| Compound | Method | E − E_start [eV] |
|---|---|---|
| Si: silicon with 1 O and 3 H added, in charge state −1, structure 296ca3 | r²SCAN | -0.95 |